Computed values

1. Tl2CuPSe2 (space group No. 119): HSE06 calculated Eg 0.00 eV
2. spinel GeSi2N4, at 2.5 gigapascals: GLLB-SC calculated Eg 5.05 eV
3. HfCs2F6 (space group No. 164): r2SCAN-L calculated Eg 7.79 eV
4. Li3HfZr2Se6 (space group P-31m): r2SCAN calculated Eg 0.00 eV